Simulation summary

DFT-r2SCAN predicts that Cu2ZnGeTe4 in I-4 (+2% [100] uniaxial strain, lateral dimensions fixed) has a mean distance to the nearest neighbour of 2.597 Å, a shortest distance from Te to its first shell of neighbours of 2.571 Å and a longest distance from Te to its first shell of neighbours of 2.661 Å.